First-principles data

We ran PBE0-D3(BJ)/SMD//B3LYP-D4 on the aqueous cleavage of the Si-O bond of Si(CH3)2(OH)-OSiH3 (a cluster model of a low-k organosilicate) by water (3 further explicit waters, in pure water, associative path) (remark: this method missed its lab check; the change with temperature is unreliable) and found that its log10 of the Eyring rate per bond in s⁻¹ (80 °C, in pure water) is -7.1 and its log10 of the Eyring rate per bond in s⁻¹ (160 °C, in pure water) is -5.1.
When neutral Ge–Si bond hydrolysis in GeH(SiH$_3$)(OH)–SiH$_3$ (SiGe cluster model) in water (in neat water with 3 additional explicit waters, direct route without adduct formation) is calculated with ωB97M-V/C-PCM//B3LYP-D4 (remark: this method missed its lab check; the change with temperature is unreliable; ωB97M-V's barriers for Ge and SiGe are far above those from measured etch rates), the log10 of the Eyring rate per bond in s⁻¹ (80 °C, in pure water) is -14.3 and the log10 of the Eyring rate per bond in s⁻¹ (160 °C, in pure water) is -10.7.
We ran ωB97M-V/C-PCM//B3LYP-D4 on the cleavage of the Ge–H bond in the SiGe cluster model Ge(SiH$_3$)(OH)$_2$-H by aqueous F⁻ (plus 3 explicit H2O, etchant conc. 1 M, proceeding associatively) (remark: this method missed its lab check; the change with temperature is unreliable; ωB97M-V's barriers for Ge and SiGe are far above those from measured etch rates) and found that its log10 of the Eyring rate per bond in s⁻¹ (80 °C, 1 mol/L of etchant) is -7.2.
When the aqueous cleavage of the Ge-O bond of Ge(OH)3-OSiH3 (a cluster model of SiGe's oxide) by H3PO4 (3 further explicit waters, etchant at 1 mol/L, associative path) is calculated with PBE0-D3(BJ)/SMD//B3LYP-D4 (remark: this method missed its lab check; the change with temperature is unreliable), the log10 of the Eyring rate per bond in s⁻¹ (80 °C, 1 mol/L of etchant) is 5.8 and the log10 of the Eyring rate per bond in s⁻¹ (160 °C, 1 mol/L of etchant) is 4.9.
When the aqueous cleavage of the Si-O bond of Si(C2H5)(OH)2-OSiH3 (a cluster model of a low-k film or a silane's monolayer) by HF2⁻ (3 further explicit waters, etchant at 1 mol/L, associative path) is calculated with LC-ωPBE-D3(BJ)/SMD//B3LYP-D4 (remark: this method missed its lab check; the change with temperature is unreliable; a lower path may exist), the log10 of the Eyring rate per bond in s⁻¹ (80 °C, 1 mol/L of etchant) is 0.7.
We ran LC-ωPBE-D3(BJ)/SMD//B3LYP-D4 on the attack of F⁻(aq) that cleaves the Hf–O linkage in HfF$_3$–OSi(OH)$_3$ (a molecular model of hafnium silicate) (3 additional explicit H₂O, etchant at 1 mol L⁻¹, path starting with binding of the new group at the metal center) (remark: this method missed its lab check; the change with temperature is unreliable; rough, as its top isn't a saddle; the metal has fewer neighbors than in many solids, so may react far more easily than its film; the metal may hold too few waters; ωB97M-V's barriers on metals are below measured ones; forms with a further bridge, which can be much lower, were left out) and found that its log10 of the Eyring rate per bond in s⁻¹ (80 °C, 1 mol/L of etchant) is 4.3.
When the breaking of the W-O bond in a cluster model of WO$_3$, WO$_2$(OH)-OWO$_2$OH, on reaction with OH⁻ in the aqueous phase (3 additional explicit water molecules, 1 M etchant, hydrolysis) is calculated with LC-ωPBE-D3(BJ)/SMD//B3LYP-D4 (remark: this method missed its lab check; the change with temperature is unreliable; the metal has fewer neighbors than in many solids, so may react far more easily than its film; the metal may hold too few waters; ωB97M-V's barriers on metals are below measured ones; forms with a further bridge, which can be much lower, were left out), the log10 of the Eyring rate per bond in s⁻¹ (80 °C, 1 mol/L of etchant) is 5.8.
We ran ωB97M-V/C-PCM//B3LYP-D4 on F⁻-mediated splitting of Si(OH)$_3$-OSiF$_3$ (SiO$_2$ model cluster) at its Si–O bond under aqueous conditions (plus 3 explicit H2O, etchant conc. 1 M, proceeding associatively) (remark: this method missed its lab check; the change with temperature is unreliable) and found that its log10 of the Eyring rate per bond in s⁻¹ (80 °C, 1 mol/L of etchant) is 8.1.
We ran PBE0-D3(BJ)/SMD//B3LYP-D4 on the aqueous cleavage of the In-O bond of In(OH)2(H2O)-OSi(OH)3 (a cluster model of a silicate of In) by water (hydrolysis in pure H₂O, 3 explicit waters in addition to the reactants) (remark: this method missed its lab check; the change with temperature is unreliable; the metal has fewer neighbors than in many solids, so may react far more easily than its film; the metal may hold too few waters; ωB97M-V's barriers on metals are below measured ones; forms with a further bridge, which can be much lower, were left out) and found that its log10 of the Eyring rate per bond in s⁻¹ (80 °C, in pure water) is 8.1 and its log10 of the Eyring rate per bond in s⁻¹ (160 °C, in pure water) is 8.9.
We ran PBE0-D3(BJ)/SMD//B3LYP-D4 on the aqueous cleavage of the In-O bond of In(OH)2(H2O)-OZn(OH)(H2O)2 (a cluster model of an oxide of In, Ga, Zn or Sn, such as IGZO or ITO) by OH⁻ (3 additional explicit water molecules, 1 M etchant, hydrolysis) (remark: this method missed its lab check; the change with temperature is unreliable; the metal has fewer neighbors than in many solids, so may react far more easily than its film; the metal may hold too few waters; ωB97M-V's barriers on metals are below measured ones; forms with a further bridge, which can be much lower, were left out) and found that its log10 of the Eyring rate per bond in s⁻¹ (80 °C, 1 mol/L of etchant) is 7.8.
We ran DLPNO-CCSD(T)/CBS//B3LYP-D4 plus ωB97M-V/SMD solvation on Ge–H bond scission by OH⁻(aq) in the GeH(GeH$_3$)$_2$-H cluster model of germanium (reactants plus 3 explicit H2O, etchant conc. 1 M, direct non-adduct route) (remark: this method missed its lab check; the change with temperature is unreliable; rough, as its top isn't a saddle; ωB97M-V's barriers for Ge and SiGe are far above those from measured etch rates) and found that its log10 of the Eyring rate per bond in s⁻¹ (80 °C, 1 mol/L of etchant) is -8.5.
When the aqueous cleavage of the Ge-O bond of Ge(OH)3-OGe(OH)3 (a cluster model of GeO2) by two HF (3 further explicit waters, etchant at 1 mol/L, its parts already together, associative path) is calculated with ωB97M-V/C-PCM//B3LYP-D4 (remark: this method missed its lab check; the change with temperature is unreliable), the log10 of the Eyring rate per bond in s⁻¹ (80 °C, 1 mol/L of preassociated etchant) is 3.6.
When the H$_3$O⁺-promoted hydrolysis of the Si–N bond of the Si3N4 model cluster SiF$_3$-NHSiH$_3$ in water (plus 3 explicit H2O, etchant conc. 1 M, proceeding associatively) is calculated with r2SCAN-D4/SMD//B3LYP-D4 (remark: this method missed its lab check; the change with temperature is unreliable; probably too high, as the hydronium must stay beside the bond; ωB97M-V's Si-N barriers are far below those from measured etch rates), the log10 of the Eyring rate per bond in s⁻¹ (80 °C, 1 mol/L of etchant) is 4.0 and the log10 of the Eyring rate per bond in s⁻¹ (160 °C, 1 mol/L of etchant) is 3.7.
We ran PBE0-D3(BJ)/SMD//B3LYP-D4 on the aqueous cleavage of the Si-Si bond of SiH3-SiH3 (a cluster model of silicon) by OH⁻ with N(CH3)4⁺ (microsolvated by 3 additional H2O, c(preassociated etchant) = 1 mol/L, associative path) (remark: this method missed its lab check; the change with temperature is unreliable) and found that its log10 of the Eyring rate per bond in s⁻¹ (80 °C, 1 mol/L of preassociated etchant) is 4.8.
We ran PBE0-D3(BJ)/SMD//B3LYP-D4 on the aqueous oxidation of the Si-Si bond of SiH(OSiH3)(SiH3)-SiH3 (a cluster model of silicon's native oxide) by HO2⁻ (3 additional explicit water molecules, 1 M etchant, stepwise oxidation) (remark: this method missed its lab check; the change with temperature is unreliable) and found that its log10 of the Eyring rate per bond in s⁻¹ (80 °C, 1 mol/L of etchant) is 6.3.
When the aqueous cleavage of the Si-C bond of Si(OH)2F-CH2SiH3 (a cluster model of SiC or SiCO) by water (3 further explicit waters, in pure water, associative path) is calculated with PBE0-D3(BJ)/SMD//B3LYP-D4 (remark: this method missed its lab check; the change with temperature is unreliable), the log10 of the Eyring rate per bond in s⁻¹ (80 °C, in pure water) is -13.1 and the log10 of the Eyring rate per bond in s⁻¹ (160 °C, in pure water) is -10.0.